Simulation summary

We ran r²SCAN on Tb3CuSnS7 (P63) and found that its mean Bader charge (Tb) is 1.98 e, its mean Bader charge (Cu) is 0.38 e, its mean Bader charge (Sn) is 1.62 e and its mean Bader charge (S) is -1.13 e.
We ran r²SCAN+rVV10 on monoclinic Rb₂BaPb₂S₄ (C2/m) and found that its mean Bader charge (Rb) is 0.82 e, its mean Bader charge (Ba) is 1.44 e, its mean Bader charge (Pb) is 0.76 e and its mean Bader charge (S) is -1.15 e.